Simulation summary

A Zn atom (bonded to 4 O; 2.84 Å from the defect) at interstitial H (charge -1; as H on metal; nearest metals Zn at 1.6 Å, Zn at 1.7 Å, Zn at 2.7 Å, Zn at 2.8 Å and In at 2.8 Å) in amorphous In-Zn-O with In:Zn = 1:5 was studied in HSE06 on r²SCAN geometries (remark: such values missed their lab check; a learned potential made the glass; usually not the lowest form at this charge), where its ⁶⁷Zn C_Q equals -11.5 MHz.
Within r²SCAN-D4//ωB97X-D3(BJ), the gas-phase EI fragmentation pathway RuCl₂(OH) + e⁻ → [RuCl₂]⁺ + OH + 2e⁻ (remark: not checked against measurements; a ground state's spin is unsure) is found to have a 0 K thermochemical limit for the reaction of 12.19 eV.
An O atom (in C7H9O2Si; bonded to H and Si; accepting an H bond from O, donating an H bond to O) of the adsorbed product of the step O-SiPh(OMe)2* + H2O → O-SiPh(OH)(OMe)* + MeOH (earlier: SiPh(OMe)3 binds at O-H and loses OMe as MeOH) on low-cristobalite SiO<sub>2</sub> (101) facet terminated by single silanols at 4.9/nm² (adsorbed at an areal density of 0.61/nm²) was studied in HSE06 ΔSCF on r²SCAN+rVV10 geometries (remark: not checked against measurements; the product may have lower forms), where its O 1s core-level shift with respect to O bound to 2 H atoms in gaseous H<sub>2</sub>O equals -1.54 eV.
Within ωB97M-V//r²SCAN+rVV10, the MoCl<sub>5</sub>/monoclinic HfO<sub>2</sub>(-111) adsorption system, bare surface (intact molecule, surface coverage 0.76 nm^-2) (remark: not checked against measurements; at best metastable, as a reacted form is lower in r2SCAN+rVV10) is found to have an adsorption energy E<sub>ads</sub> (negative = exothermic) of -3.83 eV.
gaseous SiCl2(NMe2)2 (name: dichlorobis(dimethylamino)silane) was studied in binary-encounter-Bethe (BEB) theory on Hartree-Fock orbitals with an ωB97M-V threshold (remark: not checked against measurements), where its electron-impact ionization rate constant (Maxwellian EEDF, T<sub>e</sub> = 2 eV) equals 6e-16 m³/s, its electron-impact ionization rate constant (Maxwellian EEDF, T<sub>e</sub> = 3 eV) equals 4.5e-15 m³/s, its electron-impact ionization rate constant (Maxwellian EEDF, T<sub>e</sub> = 5 eV) equals 2.9e-14 m³/s and its electron-impact ionization rate constant (Maxwellian EEDF, T<sub>e</sub> = 10 eV) equals 1.6e-13 m³/s.
the reaction COOH* → CO* + OH* on N-terminated ε-TaN(10-11) was studied in optB88-vdW//rev-vdW-DF2 (remark: the same calculation in rev-vdW-DF2 missed its lab check), where its transition-state energy relative to the adsorbed reactant equals 0.59 eV.
The reaction SiH4(g) → SiH3* + H* (dissociative adsorption) at the two atoms of the upper terrace's last dimer (bare Si and bare Si) on bare Si(001)-(2×1) surface with rebonded SB steps (4.73 nm² slab cell) was studied in rev-vdW-DF2//r²SCAN+rVV10 (remark: r2SCAN+rVV10 missed its lab check on barriers; the steps were kept buckled, though a level form with spins is lower in some methods), where its E<sub>a</sub> (relative to the adsorbed state) equals 0.43 eV, its ΔE‡ measured from the infinitely separated reactants equals 0.02 eV, its reverse barrier equals 1.94 eV and its energetic span of the reaction path (largest rise from any state to a later one) equals 0.43 eV.
Within HSE06, an O interstitial paired with an O interstitial in alpha-aluminum oxide in R-3c, #167 (charge +1, spin 1/2, about C1 symmetry, nucleus: Al with 5 O at 1.77 to 2.11 Å, 2.48 Å from the atom with the most spin) is found to have a site spin magnetisation (Voronoi-cell integration) of -0.002 electrons, an integrated p spin density inside the atomic PAW sphere of -0.001 electrons and an integrated d spin density inside the atomic PAW sphere of -0.001 electrons.